Calculated properties

Crystal; Space group; Method; Remark; Result
S1 Sb2 Sr4; I4/mmm; r2SCAN+SOC; -; formation energy -1.51 eV/atom
Ag1 Hf2 Sb1 Ti4; Pm; PET-OMat-S (machine-learned potential); without LO-TO splitting; highest zone-center phonon 281 cm-1